{"formula": "BaCa2As2", "sg": "Cmc2_1", "case": "(100) face, 9.3-Å-thick slab", "xc": "WC", "electron affinity [eV]": 2.0}
{"formula": "Sr2SbPSe6", "case": "sheet", "xc": "HSE06 hybrid DFT", "electron affinity [eV]": 4.0}
{"formula": "Si2N2O", "case": "(110) film, about 9 Å thick, with As for the outermost N", "xc": "LAK", "electron affinity [eV]": 4.6}
{"formula": "TiO2-II", "case": "(100) face, 11.3-Å-thick slab", "xc": "DFT (PBE)", "electron affinity [eV]": 5.3, "experiment": "TiO2 (phase not stated): electron affinity 3.9 eV"}
{"formula": "Ga2PAs", "sg": "P3m1", "case": "(11-20) face, 3.9-Å-thick slab", "xc": "DFT (PBEsol)", "electron affinity [eV]": 3.8}
{"formula": "Sr2SeS", "sg": "P4/mmm", "case": "(110) face, 6.2-Å-thick slab", "xc": "HSE06@PBE", "electron affinity [eV]": 1.6}
{"formula": "WMoO6", "sg": "Pm", "case": "sheet, 1 ML", "xc": "LAK", "remark": "doubtful", "electron affinity [eV]": 7.0}
{"formula": "SnGeSe2", "sg": "Pmc2_1", "case": "sheet, 1 ML", "xc": "DFT (PBE)", "remark": "doubtful", "electron affinity [eV]": 3.7}
{"formula": "GaN", "sg": "R-3m", "case": "(11-20) face, 9.4-Å-thick slab", "xc": "PBE+D3(BJ)", "electron affinity [eV]": 3.6, "experiment": "GaN (P63mc): electron affinity 4.1 eV"}
{"formula": "CdHgTe2", "sg": "Pmc2_1", "case": "(110) face, 4.0-Å-thick slab", "xc": "PBEsol+D3(BJ)", "electron affinity [eV]": 3.8}
{"formula": "In2GaAlN4", "sg": "R3m", "case": "(11-20) surface, 8.3 Å film", "xc": "SCAN", "electron affinity [eV]": 4.5}
{"formula": "MoTe4Br", "sg": "P-1", "case": "sheet, 2L", "xc": "HSE06@PBE", "electron affinity [eV]": 3.8}
{"formula": "PbZnSe2", "sg": "R3m", "case": "sheet, 2 layers", "xc": "DFT-LDA", "remark": "doubtful", "electron affinity [eV]": 4.9}
{"formula": "Pb2TeS", "sg": "P4/mmm", "case": "(110) surface, 6.3 Å film", "xc": "r2SCAN meta-GGA", "electron affinity [eV]": 3.3}
{"formula": "B4N3P", "sg": "Cm", "case": "(010) face, 5.4-Å-thick slab", "xc": "DFT-LDA", "electron affinity [eV]": 3.4}
{"formula": "LaCl3", "case": "(0001) film, ≈9 Å thick, Cl → I substitution at the outermost Cl sites", "xc": "DFT (PBE)", "electron affinity [eV]": 3.9}